First-principles data

| compound | space group | case | functional | remark | surface energy per unit area [J/m2] |
|---|---|---|---|---|---|
| CuZnS2 | Pmc21 | (010) surface, 13.0 Å film | MACE-MPA-0 (machine-learned potential) | - | 0.4 |
| BaTeO3(001) surface | No. 11 | 20.3 Å thick | SCAN | doubtful: it includes the strain energy of another functional's geometry | 0.2 |
| Ti3Ag(0001) surface | No. 194 | 9.6 Å thick | DFT (LDA) | doubtful: it includes the strain energy of another functional's geometry | 2.0 |
| Hf2GaSi(100) surface | No. 31 | 7.4 Å thick | DFT-PBEsol | - | 2.1 |